NaSb(PO4)2 [R-3, No. 148] | r2SCAN | electronic dielectric permittivity ε_el (r2SCAN meta-GGA) 2.86